First-principles data

Calculations on CsNa₂H₃ [Immm] with DFT-PBEsol yield a bulk modulus B_0 of 17 GPa.